DFT results

P4/mmm TiAlN2(001) [rock salt (100)] on R3m InGaZnO4(11-20) / r2SCAN+rVV10 / closest atomic contact across the interface 1.79 Å / dipole potential step across the interface -2.27 eV